Calculated properties

ordered Zr0.375Hf0.625Si (Pmm2), at a pressure of 2 GPa by DFT (r2SCAN) => atomic volume 17.5 A^3/atom
WMo2N3 (C2/m) by DFT-PBEsol => frequency of the lowest Γ-point optical mode (negative values denote imaginary frequencies) 109.7 cm-1